{"compound": "BiSb2GaSe6", "system": "neutral Se-on-Sb antisite (6-fold site) in a sheet, 20-atom cell, from the pure elements", "method": "GAM", "remark": "doubtful: it includes the strain energy of another functional's geometry", "defect formation energy [eV]": 0.77}